Li2ThWN4 (Pc) by r2SCAN -> elastic shear modulus 20 GPa, elastic modulus (E) 54 GPa